First-principles data

transition-state theory on r²SCAN+rVV10 run on Si(111), with one H on each top Si atom, etch step (*Si)3SiBr + HBr(g) → (*Si)2SiBr2 + *SiH (HBr breaking the Si-Si back bond), 1.15 nm² cell (remark: this method missed its lab check on barriers; a higher saddle may lie on the way; a lower path may exist; other bonds change too) finished: common logarithm of the rate in s⁻¹ per empty site for crossing the barrier from the gas at 1 Torr and 25 °C = -28.2, common logarithm of the rate in s⁻¹ per empty site for crossing the barrier from the gas at 1 Torr and 250 °C = -15.0, common logarithm of the rate in s⁻¹ per empty site for crossing the barrier from the gas at 1 Torr and 600 °C = -7.9, log10 of the rate constant in s⁻¹ for reaction from the adsorbed state at 25 °C = -21.4, log10 of the rate constant in s⁻¹ for reaction from the adsorbed state at 250 °C = -7.2